DFT results

r2SCAN gives rhombohedral Au₂Bi₂PNCl₂ (R3m, rhombohedral) (under 1.5 GPa pressure) a N(E) within ~0.2 eV of EF of 0.293 states/eV per atom.
PBEsol gives α-Ti (P6₃/mmc, hexagonal) (+2.4% (0001) biaxial strain, out-of-plane dimension fixed) a N(E) within ~0.2 eV of EF of 1.109 states/eV per atom, a mean magnitude of the group velocity on the Fermi surface of 2.671 10⁵ m/s, a strain-induced change in total energy of 13.02 meV per atom and a half-trace of the in-plane stress tensor (compression negative) of 5.918 GPa.
optB88-vdW predicts that trigonal TaWMo₃P₅ (P3m1, trigonal) ((10-10) biaxial strain, ε = -0.8%) has a N(E) within ~0.2 eV of EF of 0.394 states/eV per atom.
PBEsol gives orthorhombic NiCo₂Si₆ (Immm, orthorhombic) a N(E) within ~0.2 eV of EF of 0.233 states/eV per atom.
WC gives trigonal Ge₂SbGaTe₅ (P3m1, trigonal) (+1% (0001) biaxial strain, out-of-plane dimension fixed) a N(E) within ~0.2 eV of EF of 0.288 states/eV per atom.
PBEsol predicts that MnP-type NiGe ([100]–[010] shear strain: +2.25%) has a N(E) within ~0.2 eV of EF of 0.276 states/eV per atom, a strain-induced change in total energy of 2.516 meV per atom and a shear component of the stress tensor of 2.718 GPa.
LAK predicts that orthorhombic PtCu (Cmmm, orthorhombic) (under 12 GPa pressure) has a N(E) within ~0.2 eV of EF of 0.383 states/eV per atom, a mean magnitude of the group velocity on the Fermi surface of 8.534 10⁵ m/s and a relative enthalpy ΔH (vs. CsCl-type) of 29.07 meV per atom.
LDA gives L12 VRh₃ (+2.4% [001] uniaxial strain, lateral dimensions fixed) a N(E) within ~0.2 eV of EF of 0.617 states/eV per atom, a mean magnitude of the group velocity on the Fermi surface of 4.765 10⁵ m/s, a strain-induced change in total energy of 10.73 meV per atom and an applied uniaxial stress (σ > 0 for tension) of 10.98 GPa.
r2SCAN gives tetragonal RbCuVN₂ (P-4m2, tetragonal) a N(E) within ~0.2 eV of EF of 0.260 states/eV per atom, a spin polarisation near the Fermi level of 97.67 % and a maximum local spin moment of 1.105 μ_B.
PBEsol predicts that tetragonal Pb₂FeSnO₆ (P4/mmm, tetragonal) (remark: doubtful) has a N(E) within ~0.2 eV of EF of 0.102 states/eV per atom and a spin polarisation near the Fermi level of -15.36 %.
r2SCAN predicts that Cr2O2Se (I41md) (at 4.5 GPa) has a N(E) within ~0.2 eV of EF of 0.267 states/eV per atom, a spin polarisation near the Fermi level of 24.47 % and a maximum local spin moment of 2.590 μ_B.
optB88-vdW gives ZrTiSi2 (Pmmm) (at 16 GPa) a N(E) within ~0.2 eV of EF of 0.465 states/eV per atom and a mean magnitude of the group velocity on the Fermi surface of 5.274 10⁵ m/s.
PBEsol gives cubic TaZrMo₄ (F-43m, cubic) (under 10 GPa pressure) a N(E) within ~0.2 eV of EF of 0.653 states/eV per atom.
PBE gives InGaSeTe (P4/mmm) a N(E) within ~0.2 eV of EF of 0.365 states/eV per atom and a mean magnitude of the group velocity on the Fermi surface of 8.552 10⁵ m/s.
PBEsol predicts that rhombohedral ordered HgS₀.₅Te₀.₅ (R3m, rhombohedral) has a N(E) within ~0.2 eV of EF of 0.075 states/eV per atom.
revPBE predicts that B2 AuCd (Pm-3m) (+1% biaxial strain in the (110) plane, other dimensions held) has a N(E) within ~0.2 eV of EF of 0.250 states/eV per atom and a mean magnitude of the group velocity on the Fermi surface of 15.09 10⁵ m/s.
PBEsol gives NiAs-type PtSn (-1% uniaxial strain parallel to [1-100]) a N(E) within ~0.2 eV of EF of 0.365 states/eV per atom, a mean magnitude of the group velocity on the Fermi surface of 9.651 10⁵ m/s, a strain-induced change in total energy of 0.415 meV per atom and an applied uniaxial stress (σ > 0 for tension) of -0.725 GPa.
LDA (VWN) gives tetragonal CeAg₂Ge₂ (I4/mmm, tetragonal) (remark: doubtful) a N(E) within ~0.2 eV of EF of 1.524 states/eV per atom and a spin polarisation near the Fermi level of 78.30 %.
LDA gives hexagonal Sc₂TaBiN₄ (P-6m2, hexagonal) (+3% uniaxial strain parallel to [1-100]) a N(E) within ~0.2 eV of EF of 0.233 states/eV per atom.
PW91 predicts that orthorhombic TaNb₂C₃ (Immm, orthorhombic) ((001) biaxial strain, ε = +2%) has a N(E) within ~0.2 eV of EF of 0.361 states/eV per atom, a strain-induced change in total energy of 17.25 meV per atom and a half-trace of the in-plane stress tensor (compression negative) of 11.88 GPa.
PBEsol gives rhombohedral PbTi₂NbO₆ (R32, rhombohedral) a N(E) within ~0.2 eV of EF of 0.595 states/eV per atom and a maximum local spin moment of 0.000 μ_B.
PBE predicts that hexagonal close-packed Na has a N(E) within ~0.2 eV of EF of 0.463 states/eV per atom and a mean magnitude of the group velocity on the Fermi surface of 10.31 10⁵ m/s.
r2SCAN predicts that CsCl-type CoSi has a N(E) within ~0.2 eV of EF of 0.344 states/eV per atom, a mean magnitude of the group velocity on the Fermi surface of 3.397 10⁵ m/s, a spin polarisation near the Fermi level of -46.35 % and a maximum local spin moment of 0.943 μ_B.
revTPSS gives PbZn2PSb (P4mm) (at 1 GPa) a N(E) within ~0.2 eV of EF of 0.384 states/eV per atom.